{"compound": "ordered TaTe₁.₂₅Se₀.₇₅", "space_group": "#8", "method": "r²SCAN+D3(BJ)", "remark": "doubtful: the cell and its end members may not have kept one structure", "ΔE_mix vs. P3̄m1 TaSe₂ and P3̄m1 TaTe₂ [meV atom⁻¹]": 9.473}
{"compound": "Ba2 Zn3", "space_group": "#164", "method": "vdW-DF-cx", "volume [Å³/atom]": 29}
{"compound": "Al3 Cu1 Ti2", "space_group": "#6", "method": "LDA", "volume [Å³/atom]": 15}
{"compound": "ordered GaP₀.₆Sb₀.₄", "space_group": "#160", "system": "+1.6% [112̄0] uniaxial strain", "method": "HSE06", "calculated minimum direct band gap [eV]": 0.308, "strain energy Es [meV atom⁻¹]": 2.607, "applied uniaxial stress (σ > 0 for tension) [GPa]": 2.087}
{"compound": "Cs3NaW2O8", "space_group": "P-3m1", "method": "LC-ωPBE", "elastic tensor component C44 [GPa]": 7.12, "frequency of the highest optical mode at Γ in the computed cell [1/cm]": 989.4, "Poisson's ratio νH in the Hill approximation": 0.315, "polycrystalline P-wave velocity [km s⁻¹]": 2.641, "shear sound speed (polycrystalline) [km s⁻¹]": 1.371, "θD from the mean sound velocity [K]": 165.4}
{"compound": "Ga1 N1", "system": "(112̄0)-plane biaxial strain: +3%", "method": "LDA", "calculated minimum direct band gap [eV]": 1.428, "expt.": "unstrained Ga1 N1 (wurtzite, P63mc): band gap = 3.4 eV (at Γ)"}
{"compound": "Bi2 O4 Sr1", "space_group": "#12", "method": "r²SCAN+D3(BJ)", "remark": "without LO-TO splitting", "maximum zone-center phonon frequency (no LO-TO splitting) [1/cm]": 680}
{"compound": "F2 O6 P2 Zr1", "space_group": "#164", "method": "GGA-PBEsol", "remark": "doubtful: it includes the strain energy of another functional's geometry", "enthalpy of formation [eV atom⁻¹]": -2.8}
{"compound": "Ge1 Mn2 S4", "space_group": "#121", "system": "cell parameters taken from Mn₂GeSe₄", "method": "r²SCAN", "remark": "doubtful: it relaxed to a cell whose proportions differ from the given one's by over 8%", "total magnetic moment per atom [Bohr magnetons per atom]": 0.0}
{"compound": "InGa3P3Bi", "space_group": "R3m", "method": "GGA-PBEsol", "density of states within about 0.2 eV of the Fermi energy [states/eV per atom]": 0.110}
{"compound": "Hg1 P2 Rb4", "space_group": "#166", "method": "GGA-PBEsol", "θD from the mean sound velocity [K]": 141.2}
{"compound": "Zr6Al2GaC3", "space_group": "C2/m", "system": "-1% biaxial strain in the (001) plane", "method": "r²SCAN", "softest optical mode frequency at q = 0 (negative if unstable) [1/cm]": 87.88}